Calculated properties

Cu2Ga2O5Se2Sr3 in I4/mmm
functional: SevenNet-l3i5 (machine-learned potential)
remark: without LO-TO splitting
maximum zone-center phonon frequency (no LO-TO splitting): 709 1/cm

In2Sb2Se3Te3 in Imm2
functional: PET-MAD-S 1.6 (machine-learned potential)
remark: without LO-TO splitting
maximum zone-center phonon frequency (no LO-TO splitting): 145 1/cm